First-principles data

Ag1 Pt2 (Cmmm); GGA-PBEsol (remark: doubtful: it relaxed to a cell whose proportions differ from the given one's by over 8%); atomic volume 15.4 Å³ per atom
Ir3 O8 Ru1 (Immm); GGA-PBEsol; atomic volume 10.5 Å³ per atom